First-principles data

| crystal | space group | case | functional | workfunction [eV] |
|---|---|---|---|---|
| (001) LaSbTe surface | P4/nmm, #129 | - | r2SCAN | 5.43 |
| (100) Bi₈Ga₁₅P₈Ru surface | C2, #5 | - | r²SCAN+rVV10 | 4.17 |
| Ca2Al7 | R-3m | (11-20) surface | r2SCAN | 3.98 |
| (0001) CaInPd₂ surface | P6₃/mmc, #194 | - | r2SCAN | 2.37 |
| (331) IrMoTa₂ surface | Fm3̄m, #225 | - | r2SCAN | 4.47 |
| (110) Bi₂CoTi₄ surface | I4/mcm, #140 | - | r2SCAN | 4.77 |
| (212) CoFePt₂ surface | P4/mmm, #123 | - | r2SCAN | 4.76 |
| (331) L21 InNi₂Ti surface | - | no spin | PBEsol | 4.07 |